[DFT-PBEsol] Mg4Zn3O7 (No. 160): crystal density = 5.053 g/cm3, mean NN distance = 2.111 Å, unit cell dimension a = 3.000 Å, cell length c = 51.28 Å